With PBEsol on r2SCAN+rVV10 geometries, we obtain for a SrTiO3–SrHfO3 perovskite superlattice with (111) orientation (2 and 2 cation planes in turn, stress-free, space group Pc, pseudocubic axes a ≤ b ≤ c) (remark: not checked against measurements) a mean Born effective charge Z*aa of Hf of 6.23 e, a ⟨Z*bb⟩ of Hf of 6.24 e, a mean cc component of the Born effective charge tensor of Hf of 6.24 e, a mean Born effective charge Z*aa of O of -2.97 e, a ⟨Z*bb⟩ of O of -2.98 e and a mean cc component of the Born effective charge tensor of O of -2.98 e.